Computed values

reduced-density amorphous InGaZnO4 (ρ = 5.53 g cm⁻³), O atom (bonded to 1 In, 1 Ga and 1 Zn; 3.22 Å from the defect) at an O vacancy holding one H (charge +1; as H on metal; the missing O was bonded to 2 In and 1 Ga; nearest metals In at 2.1 Å, In at 2.2 Å, Ga at 2.9 Å, Zn at 3.8 Å and Zn at 4.1 Å); HSE06 on r2SCAN geometries (remark: such values missed their lab check; a learned potential made the glass); quadrupole coupling C_Q of ¹⁷O: -5.46 MHz